## amorphous HfO₂ surface with 6.7 F atoms per nm², reaction [C2H6N]* + MoO2Cl2 → Cl* + [C2H6N]MoO2Cl at a full inhibitor layer of (dimethylamino)trimethylsilane (bound by SiMe3(NMe2) + F* → C2H6N* + SiC3H9F; 2.5 per nm²), less one molecule per cell,, 1.19 nm² cell
HSE06-D3(BJ)//r2SCAN+rVV10 results
remark: not checked against measurements; one patch of a glass that a learned potential made; the slab has a lower form
transition-state energy referenced to the reactants at infinite separation: 0.71 eV
barrier height measured from the adsorbed state: 2.20 eV